Computed values

Q: What does DFT-PBEsol give for a 2D slab of Mo1 S6 Ta1 W1?
A: The lowest optical phonon at the zone centre (negative if imaginary) is 92.07 cm⁻¹.

Q: What does DFT-PBEsol give for ordered Sc0.75In0.25N [C2/m]?
A: The lowest optical phonon at the zone centre (negative if imaginary) is 133.8 cm⁻¹ and the mean electronic relative permittivity is 9.694.

Task: estimate the DFT-PBE result for ordered Si0.5Ge0.5 [P-6m2] (+1.6% biaxial strain in the (10-10) plane).
Answer: lowest optical phonon at the zone centre (negative if imaginary) 53.74 cm⁻¹

Q: What does MACE-MPA-0 (machine-learned potential) give for Th2 Zn17 [R-3m]?
A: The lowest optical phonon at the zone centre (negative if imaginary) is 63.66 cm⁻¹.

Q: What does PET-OMat-S (machine-learned potential) give for Si1 Ta2 Zn1 [Pmmm] (on the lattice of Ta2ZnGe)?
A: The lowest optical phonon at the zone centre (negative if imaginary) is -28.67 cm⁻¹.

Task: estimate the DFT-PBE result for ordered AlP0.75As0.25 [Amm2].
Answer: lowest optical phonon at the zone centre (negative if imaginary) 88.59 cm⁻¹

Q: What does DFT-PBE give for ordered Na0.25Li1.75O [P-43m]?
A: The lowest optical phonon at the zone centre (negative if imaginary) is 127.6 cm⁻¹, the mean electronic relative permittivity is 2.946, the long-wavelength refractive index (mean over directions) is 1.716 and the birefringence (extraordinary less ordinary index) is 0.000.

Task: estimate the SevenNet-l3i5 (machine-learned potential) result for Mg1 O8 Re4 [R-3m] (remark: doubtful: it relaxed to a cell whose proportions differ from the given one's by over 8%).
Answer: lowest optical phonon at the zone centre (negative if imaginary) -148.4 cm⁻¹

Q: What does r2SCAN+rVV10 give for Be1 Pb1 S2 [I4/mcm]?
A: The lowest optical phonon at the zone centre (negative if imaginary) is -57.85 cm⁻¹.

Task: estimate the DFT (LDA) result for GeC [P63/mmc].
Answer: lowest optical phonon at the zone centre (negative if imaginary) 27.02 cm⁻¹

Task: estimate the DFT-PBEsol result for Ag1 Br2 K1 [P-3m1] (+1.5% biaxial strain in the (0001) plane, other dimensions held).
Answer: lowest optical phonon at the zone centre (negative if imaginary) 56.67 cm⁻¹, mean electronic relative permittivity 3.799, long-wavelength refractive index (mean over directions) 1.949 and birefringence (extraordinary less ordinary index) -0.108

Task: estimate the DFT-PBE result for hcp Sc (at 4.5 GPa).
Answer: lowest optical phonon at the zone centre (negative if imaginary) 138.8 cm⁻¹

Task: estimate the rVV10 result for anti-NiAs-type NbN (+3% uniaxial strain along [0001]).
Answer: lowest optical phonon at the zone centre (negative if imaginary) 161.0 cm⁻¹

Q: What does DFT-PBEsol give for Al4Sb3P [P-43m] (-3% biaxial strain in the (001) plane, other dimensions held)?
A: The lowest optical phonon at the zone centre (negative if imaginary) is 52.64 cm⁻¹.

Task: estimate the DFT-PBEsol result for ordered In1.5Al0.5O3 [R3] (-3.6% biaxial strain in the (0001) plane).
Answer: lowest optical phonon at the zone centre (negative if imaginary) 134.7 cm⁻¹

Q: What does DFT-PBE give for ordered Sc0.5In0.5N [R-3m] (+2% biaxial strain in the (0001) plane)?
A: The lowest optical phonon at the zone centre (negative if imaginary) is 115.9 cm⁻¹ and the mean electronic relative permittivity is 9.560.

Q: What does PET-OMAD-S (machine-learned potential) give for Ta2WN3 [P-6]?
A: The lowest optical phonon at the zone centre (negative if imaginary) is 151.9 cm⁻¹.

Task: estimate the rVV10 result for I2 P1 Pb1 Y1 [P-6m2].
Answer: lowest optical phonon at the zone centre (negative if imaginary) -94.18 cm⁻¹

Task: estimate the PET-MAD-S 1.6 (machine-learned potential) result for LiBiSe2 [R-3m].
Answer: lowest optical phonon at the zone centre (negative if imaginary) 55.26 cm⁻¹

Q: What does PBE+D3(BJ) give for Mo1 S2 Se2 W1 [P-6m2] (at 4 GPa)?
A: The lowest optical phonon at the zone centre (negative if imaginary) is 43.54 cm⁻¹.

Q: What does MACE-MPA-0 (machine-learned potential) give for Ba1 O6 S1 Si1 [F-43m]?
A: The lowest optical phonon at the zone centre (negative if imaginary) is -395.7 cm⁻¹.

Q: What does PET-OMat-S (machine-learned potential) give for Ni2 Pb1 Zn1 [Fm-3m]?
A: The lowest optical phonon at the zone centre (negative if imaginary) is 106.7 cm⁻¹.

Task: estimate the AM05 result for rutile SnO2.
Answer: lowest optical phonon at the zone centre (negative if imaginary) 107.8 cm⁻¹

Q: What does GFN1-xTB (tight binding) give for Si5 Sn1 [Imm2] (-1% biaxial strain in the (001) plane)?
A: The lowest optical phonon at the zone centre (negative if imaginary) is 71.36 cm⁻¹.

Q: What does DFT-PBEsol give for La1 Sc1 [P4/mmm] (-1% biaxial strain in the (001) plane)?
A: The lowest optical phonon at the zone centre (negative if imaginary) is 156.4 cm⁻¹.

Q: What does PET-OMat-S (machine-learned potential) give for C2 Si1 Ti1 [R3m]?
A: The lowest optical phonon at the zone centre (negative if imaginary) is 151.3 cm⁻¹.

Task: estimate the SevenNet-l3i5 (machine-learned potential) result for InAlPAs [R3m] (-1.5% biaxial strain in the (0001) plane, other dimensions held).
Answer: lowest optical phonon at the zone centre (negative if imaginary) 73.67 cm⁻¹

Task: estimate the PET-OMat-S (machine-learned potential) result for ordered Si0.5Ge2.5P4 [Pm].
Answer: lowest optical phonon at the zone centre (negative if imaginary) -136.7 cm⁻¹

Task: estimate the DFT (LDA) result for CuPt-ordered InP0.5As0.5 [R3m].
Answer: lowest optical phonon at the zone centre (negative if imaginary) 46.52 cm⁻¹

Q: What does DFT-PBEsol give for GeSi2 [P3m1]?
A: The lowest optical phonon at the zone centre (negative if imaginary) is 70.85 cm⁻¹.

Q: What does SevenNet-0 (machine-learned potential) give for Hf1 N3 Nb1 Ta1 [Amm2]?
A: The lowest optical phonon at the zone centre (negative if imaginary) is 87.80 cm⁻¹.

Q: What does PET-OMat-S (machine-learned potential) give for Sc5In2N7 [R-3m]?
A: The lowest optical phonon at the zone centre (negative if imaginary) is 68.42 cm⁻¹.